Simulation summary

Formula & Space group & Functional & Result \\
\hline
Sc2ZrIr & Pnma & r²SCAN & nearest neighbours (Zr–Ir) 2.56 Å; nearest neighbours (Sc–Ir) 2.68 Å \\
La6Mg23P & Fm-3m & r²SCAN & plasma frequency 2.06 eV; rms Fermi velocity 2.21 ×10⁵ m/s; resistivity times mean free path 31.2 ×10⁻¹⁶ Ω m² \\
Fe2Pd3Pt2 & Cmmm & r²SCAN & mean Bader charge (Fe) 0.78 e; mean Bader charge (Pd) -0.22 e; mean Bader charge (Pt) -0.44 e \\
La3Ir2Pd2Si4 & Immm & r²SCAN & wavelength (dip in reflectance) 530 nm; reflectance (dip in reflectance) 38 % \\
Ca2ZnIn & P4/mmm & r²SCAN & interband ε2 (3 eV) 7.0; interband ε2 (5 eV) 4.5 \\
Sr2ZnBiAs & Cmc21 & r²SCAN+rVV10 & elastic constant (C44) 22.1 GPa; elastic constant (C55) 25.0 GPa; elastic constant (C66) 29.8 GPa \\
Sc2NiPt3Ga2 & P3m1 & r²SCAN & electrons per atom (filled shells, Ga 4s) 1.3; band centre from the Fermi level (filled shells, Ga 4s) -7.03 eV; electrons per atom (filled shells, Ga 4p) 2.4; band centre from the Fermi level (filled shells, Ga 4p) -3.67 eV \\
SrLaCu2Sb2 & P-3m1 & r²SCAN+rVV10 & unscreened plasma energy of free electrons 2.41 eV; least unscreened plasma energy over polarisations 0.99 eV; lowest plasmon 12.65 eV; sunlight absorbed by an opaque piece 59 %; daylight through a 10 nm film 25 %; width of hyperbolic range 0.21 eV \\